Computed values

crystal  space group  method  C_abs/V of a small sphere in water (400–700 nm) [μm²/μm³]  C_abs/V of a small sphere in water (700–1350 nm) [μm²/μm³]
BaLa2Te3  Immm  r2SCAN+rVV10  9.7  25
tetragonal Ba2Ag4SbAs3  P-4m2  r2SCAN meta-GGA  14  12